Calculations on the gas-phase dissociative electron attachment e⁻ + Zr(GeH3)(NMe2)3 → Zr(NMe2)3⁻ + GeH3 with B2GP-PLYP-D3(BJ)//ωB97X-D3(BJ) (remark: not checked against measurements) yield a thermodynamic threshold (T = 0 K) of 2.88 eV.

With DD-RSH-CAM, we obtain for Rh_In in AlInP2 (space group P-4m2, no. 115) a closest rhodium–phosphorus distance, charge state +2 of 2.27 angstrom, a distance of the Rh atom from the lattice site, charge +2 of 0.02 angstrom, a closest rhodium–phosphorus distance, charge state +1 of 2.31 angstrom, a distance of the Rh atom from the lattice site, charge +1 of 0.02 angstrom, a closest rhodium–phosphorus distance, charge state 0 of 2.31 angstrom and a distance of the Rh atom from the lattice site, charge 0 of 0.04 angstrom.

Calculations on a single P adatom on monolayer MoTe2 with transition-state theory on HSE06//r2SCAN+rVV10 with r2SCAN+rVV10's prefactor (remark: the same calculation in r2SCAN+rVV10 missed its lab check on barriers) yield an adatom hop rate per path along the easy diffusion direction at 25 °C of 2.7e+07 s⁻¹, an adatom hop rate per path along the easy diffusion direction at 100 °C of 2.1e+08 s⁻¹, an adatom hop rate per path along the easy diffusion direction at 250 °C of 2.3e+09 s⁻¹ and an adatom hop rate per path along the easy diffusion direction at 400 °C of 8.6e+09 s⁻¹.

With TASK on r2SCAN geometries, we obtain for crystalline InGaZnO4 (R3m) containing 4.9×10²⁰ cm⁻³ of substitutional Ti on 4% of the In positions (Ga and Zn ordered into separate layers, periodic impurities in the neutral charge state, lattice vectors from r2SCAN before doping, SOC off) (remark: not checked against measurements; dopant states pin the Fermi level, so the carrier count is an estimate) a mean energy of the lowest Ti d resonance in the conduction band relative to the VBM of 3.35 eV, a low-energy edge of the lowest titanium d level in the conduction band above the valence-band edge of 3.29 eV, a top of the lowest Ti d-state band in the conduction band, VBM-referenced of 3.35 eV, an occupation of the first Ti d level within the conduction band of 10 % and a PDOS weight on Ti of the lowest Ti-d conduction-band level of 80 %.

Calculations on Si on Hf's site next to interstitial O in HfZrO4 (space group Pc) (polar orthorhombic phase, Hf and Zr in alternate (001) planes, charge +1, spin 1/2, about C1 symmetry, nucleus: O with 1 O at 1.31 Å and 1 Si at 1.83 Å, part of the defect and with the most spin) with r2SCAN on HSE06 geometries (remark: this charge is never the stable one; in a test radical the isotropic part was over 25% off the all-electron value) yield an isotropic ¹⁷O hyperfine constant A_iso of -75.8 MHz and an anisotropic part b of the ¹⁷O hyperfine interaction (A∥ = a_iso + 2b) of -93.5 MHz.

Calculations on an O vacancy near the interface of amorphous Al2O3 on ZnO(11-20) (2.3 Å into the ZnO from interface 1, at a site bonded to 4 Zn, Fermi level at the VBM of ZnO, against O2 molecules) with r²SCAN (remark: one site in one model; not checked against measurements) yield a formation energy, charge state +2 of 1.71 eV, a formation energy, charge state +1 of 3.19 eV and a formation energy, charge state 0 of 4.16 eV.

With r2SCAN+rVV10, we obtain for a freestanding HfO2 membrane with (111) faces and 6 cation layers, derived from the polar oIII polymorph (Pca2_1) (P_s ∥ c, OH⁻-covered positive face and H⁺-covered negative face (1 each), 2 Y on Hf and 1 V_O per 45 Å² cell, dopants in the surface cation layer under the H⁺) (remark: not checked against measurements; includes a lasting rearrangement of the host; sensitive to the arrangement of H) a ΔE_vac(doped) − ΔE_vac(undoped) with ΔE_vac taken as positive minus negative polar face of 1.00 eV.

Calculations on C on Si's site next to vanadium (V, which isn't a vacancy) on Si's site in 4H-SiC (space group P63mc) (4H polytype, charge 0, spin 1/2, on the quasi-cubic site of Si and the quasi-cubic site of Si, about C1 symmetry, nucleus: C with 3 Si at 1.87 to 1.88 Å and 1 V at 1.99 Å, 1.99 Å from the atom with the most spin) with HSE06 yield an isotropic ¹³C hyperfine coupling constant of -19.7 MHz, a b(¹³C) (where A∥ = a + 2b) of 0.99 MHz, a Voronoi atomic spin population ρ of -0.014 electrons, a spin-up minus spin-down s occupation in the atom's PAW sphere of -0.003 electrons and a spin-up minus spin-down p occupation in the atom's PAW sphere of -0.017 electrons.